First-principles data

Q: What does DFT-r2SCAN give for SrCa2(TeO3)3 (No. 4)?
A: The position of the strongest infrared absorption band is 686 1/cm, the highest infrared intensity among the vibrational modes is 1366 km/mol, the total infrared absorption intensity is 7663 km/mol and the largest ω_LO among the polar modes is 802 1/cm.

Task: estimate the r²SCAN+rVV10 and r²SCAN result for Sr3AsN (Imma).
Answer: position of the strongest infrared absorption band 282 1/cm, highest infrared intensity among the vibrational modes 1162 km/mol, total infrared absorption intensity 4310 km/mol and largest ω_LO among the polar modes 427 1/cm

Task: estimate the r²SCAN+U+rVV10 and HSE06 result for NiRe2O8 (C2/m).
Answer: position of the strongest infrared absorption band 952 1/cm, highest infrared intensity among the vibrational modes 1576 km/mol, total infrared absorption intensity 4791 km/mol and largest ω_LO among the polar modes 1039 1/cm

Q: What does DFT-r2SCAN give for CaLu2O4 (No. 62)?
A: The position of the strongest infrared absorption band is 260 1/cm, the highest infrared intensity among the vibrational modes is 1762 km/mol, the total infrared absorption intensity is 5433 km/mol and the largest ω_LO among the polar modes is 667 1/cm.

Task: estimate the DFT-r2SCAN result for La2Be2O5 (C2/c).
Answer: position of the strongest infrared absorption band 607 1/cm, highest infrared intensity among the vibrational modes 1073 km/mol, total infrared absorption intensity 8345 km/mol and largest ω_LO among the polar modes 909 1/cm

Q: What does r²SCAN+U and HSE06 give for olivine lithium manganese arsenate?
A: The position of the strongest infrared absorption band is 758 1/cm, the highest infrared intensity among the vibrational modes is 556 km/mol, the total infrared absorption intensity is 3570 km/mol and the largest ω_LO among the polar modes is 901 1/cm.

Task: estimate the r²SCAN+rVV10 and r²SCAN result for Nb2PS10 (No. 18).
Answer: position of the strongest infrared absorption band 610 1/cm, highest infrared intensity among the vibrational modes 416 km/mol, total infrared absorption intensity 1520 km/mol and largest ω_LO among the polar modes 624 1/cm

Q: What does r²SCAN+rVV10 and r²SCAN give for Ag2In2Te3S (No. 5)?
A: The position of the strongest infrared absorption band is 291 1/cm, the highest infrared intensity among the vibrational modes is 479 km/mol, the total infrared absorption intensity is 1412 km/mol and the largest ω_LO among the polar modes is 310 1/cm.

Q: What does DFT-r2SCAN give for Ba2AuInO4 (No. 123)?
A: The position of the strongest infrared absorption band is 289 1/cm, the highest infrared intensity among the vibrational modes is 1289 km/mol, the total infrared absorption intensity is 5106 km/mol and the largest ω_LO among the polar modes is 692 1/cm.

Task: estimate the DFT-r2SCAN result for SrSc2S4 (Pnma).
Answer: position of the strongest infrared absorption band 229 1/cm, highest infrared intensity among the vibrational modes 957 km/mol, total infrared absorption intensity 4777 km/mol and largest ω_LO among the polar modes 397 1/cm

Q: What does DFT-r2SCAN give for Bi2MgHfO6 (No. 146)?
A: The position of the strongest infrared absorption band is 219 1/cm, the highest infrared intensity among the vibrational modes is 2008 km/mol, the total infrared absorption intensity is 9973 km/mol and the largest ω_LO among the polar modes is 697 1/cm.

Q: What does DFT-r2SCAN give for Ca2ZnO3 (Cmc21)?
A: The position of the strongest infrared absorption band is 378 1/cm, the highest infrared intensity among the vibrational modes is 694 km/mol, the total infrared absorption intensity is 3408 km/mol and the largest ω_LO among the polar modes is 610 1/cm.